Computed values

amorphous In-Ga-Zn-O (In:Ga:Zn = 3:1:2), O atom (neighbours Zn at 1.95 Å (which has 4 O), Zn at 2.15 Å (4 O), In at 2.15 Å (5 O), In at 2.26 Å (5 O); 2.6 Å from the defect) at an O vacancy holding one H (charge +1; as H on metal; the missing O was bonded to 1 In and 3 Zn; nearest metals Zn at 2.0 Å, In at 2.1 Å, Zn at 2.4 Å, Zn at 2.5 Å and Zn at 3.4 Å)
functional: LAK on r2SCAN geometries
remark: such values missed their lab check; a learned potential made the glass
quadrupole coupling C_Q of ¹⁷O: 2.62 MHz
field-gradient asymmetry η: 0.77

amorphous In-Ga-Zn-O (In:Ga:Zn = 1:3:6), O atom (bonded to 1 Ga and 3 Zn; 3.57 Å from the defect) at an O vacancy holding one H (charge +1; as H on metal; the missing O was bonded to 1 In and 2 Zn; nearest metals Zn at 1.9 Å, In at 2.1 Å, Zn at 2.4 Å, Zn at 3.0 Å and Zn at 3.0 Å)
functional: LAK on r2SCAN geometries
remark: such values missed their lab check; a learned potential made the glass
quadrupole coupling C_Q of ¹⁷O: -2.04 MHz

InGaZnO4 in the amorphous state, O atom (bonded to 3 In and 1 Zn; 2.75 Å from the defect) at interstitial H (charge -1; as H on metal; nearest metals Zn at 1.8 Å, Ga at 1.8 Å, In at 2.1 Å, In at 2.7 Å and Zn at 3.1 Å)
functional: HSE06 on r2SCAN geometries
remark: such values missed their lab check; a learned potential made the glass; usually not the lowest form at this charge; the sign means little, as η is near 1
quadrupole coupling C_Q of ¹⁷O: 1.83 MHz

amorphous In-Ga-Zn oxide (In:Ga:Zn = 3:2:1), O atom (bonded to 3 In and 1 Ga; 2.78 Å from the defect) at an O vacancy holding one H (charge -1; as H on metal; the missing O was bonded to 3 In and 1 Ga; nearest metals Ga at 1.6 Å, In at 1.7 Å, In at 2.3 Å, In at 2.5 Å and Ga at 3.7 Å)
functional: HSE06 on r2SCAN geometries
remark: such values missed their lab check; a learned potential made the glass; it may ionize in a larger cell; metals trap two of the electrons, and in HSE06 such forms are almost never as stable as charge +1
quadrupole coupling C_Q of ¹⁷O: 2.99 MHz

a-InGaO (In:Ga = 1:1), O atom (bonded to 1 In and 3 Ga at 1.89 to 2.18 Å), defect-free, melt-quenched sample 3
functional: LAK on r2SCAN geometries
remark: such values missed their lab check; a learned potential made the glass; the sign means little, as η is near 1
quadrupole coupling C_Q of ¹⁷O: -2.67 MHz

amorphous In-Ga-Zn oxide (In:Ga:Zn = 4:1:1), O atom (bonded to 3 In and 1 Zn; 3.38 Å from the defect) (the lower in coupling of 2 such) at interstitial H (charge +1; as a hydroxyl; nearest metals In at 2.3 Å, In at 2.6 Å, Zn at 2.6 Å, In at 2.6 Å and In at 2.8 Å)
functional: HSE06 on r2SCAN geometries
remark: such values missed their lab check; a learned potential made the glass
quadrupole coupling C_Q of ¹⁷O: -2.39 MHz

amorphous In-Zn oxide (In:Zn = 1:3), O atom (neighbours Zn at 1.92 Å (which has 3 O), Zn at 1.98 Å (4 O), In at 2.15 Å (6 O); 2.23 Å from the defect) at an O vacancy holding one H (charge -1; as H on metal; the missing O was bonded to 1 In and 3 Zn; nearest metals Zn at 1.5 Å, Zn at 1.7 Å, Zn at 1.8 Å, Zn at 2.6 Å and Zn at 2.9 Å)
functional: HSE06 on r2SCAN geometries
remark: such values missed their lab check; a learned potential made the glass; metals trap two of the electrons, and in HSE06 such forms are almost never as stable as charge +1
quadrupole coupling C_Q of ¹⁷O: 4.71 MHz
field-gradient asymmetry η: 0.78

amorphous In-Ga-Zn-O (In:Ga:Zn = 5:1:6), O atom (bonded to 2 In and 2 Zn at 1.98 to 2.27 Å), defect-free, melt-quenched sample 4
functional: r²SCAN
remark: such values missed their lab check; a learned potential made the glass
quadrupole coupling C_Q of ¹⁷O: 2.49 MHz
field-gradient asymmetry η: 0.22

amorphous In-Ga-Zn-O (In:Ga:Zn = 10:1:1), O atom (bonded to 3 In and 1 Ga at 1.99 to 2.24 Å), defect-free, melt-quenched sample 3
functional: LAK on r2SCAN geometries
remark: such values missed their lab check; a learned potential made the glass
quadrupole coupling C_Q of ¹⁷O: 1.75 MHz

amorphous In-Ga-Zn-O (In:Ga:Zn = 2:1:3), O atom (bonded to 2 In and 1 Zn; 3.54 Å from the defect) at an O vacancy (charge 0; the missing O was bonded to 1 In, 2 Ga and 1 Zn; nearest metals Ga at 1.5 Å, In at 1.9 Å, Zn at 2.0 Å, Ga at 2.4 Å and In at 3.2 Å)
functional: HSE06 on r2SCAN geometries
remark: such values missed their lab check; a learned potential made the glass
quadrupole coupling C_Q of ¹⁷O: -4.50 MHz

amorphous In-Ga-Zn-O (In:Ga:Zn = 2:1:1), O atom (bonded to 2 In and 2 Ga at 1.86 to 2.27 Å), defect-free, melt-quenched sample 1
functional: r2SCAN with semicore states
remark: such values missed their lab check; a learned potential made the glass
quadrupole coupling C_Q of ¹⁷O: 2.34 MHz

In2O3 in the amorphous state, O atom (bonded to 4 In; 3.00 Å from the defect) at interstitial H (charge -1; as a hydroxyl; nearest metals In at 2.6 Å, In at 2.7 Å, In at 3.0 Å, In at 3.2 Å and In at 3.2 Å)
functional: LAK on r2SCAN geometries
remark: such values missed their lab check; a learned potential made the glass; it may ionize in a larger cell; metals trap two of the electrons, and in HSE06 such forms are almost never as stable as charge +1; includes a lasting rearrangement of the glass
quadrupole coupling C_Q of ¹⁷O: 2.59 MHz